First-principles data

When In2GeSe4 (C2/m) is calculated with r²SCAN+rVV10 shifted to the HSE06 gap, the refractive index at long wavelengths is 3.64, the electronic permittivity is 13.3, the refractive index at 589 nm is 3.82, the birefringence at long wavelengths is 0.466, the birefringence at 589 nm is 0.257 and the onset of direct absorption at 1 per μm is 1.24 eV.
When CsNa2BiBr6 (R3) is calculated with r²SCAN+rVV10 shifted to the HSE06 gap, the refractive index at long wavelengths is 1.91, the electronic permittivity is 3.66, the refractive index at 589 nm is 1.99, the birefringence at long wavelengths is 0.002, the birefringence at 589 nm is 0.001 and the Abbe number is 17.
We ran r²SCAN+U shifted to the HSE06 gap on FeAm2SbO7 (Imma) and found that its refractive index at long wavelengths is 2.21, its electronic permittivity is 4.90, its refractive index at 589 nm is 2.43, its birefringence at long wavelengths is 0.073, its birefringence at 589 nm is 0.123 and its onset of direct absorption at 1 per μm is 2.30 eV.
We ran r²SCAN shifted to the HSE06 gap on Sr2CaPN (P4/mmm) and found that its refractive index at long wavelengths is 2.65, its electronic permittivity is 7.02, its refractive index at 589 nm is 3.05, its birefringence at long wavelengths is 0.145, its birefringence at 589 nm is 0.118 and its onset of direct absorption at 1 per μm is 1.15 eV.